DD-PBE0 on HSE06 geometries predicts that Al-site Mo (Mo_Al) in α-Al2O3 (charge +2, spin 1/2, about C1 symmetry, nucleus: Al with 6 O at 1.83 to 2.00 Å, 3.58 Å from the atom with the most spin) has a quadrupole coupling constant C_Q(²⁷Al) of 3.26 MHz and a net unpaired spin inside the atomic Voronoi polyhedron of 0.005 electrons.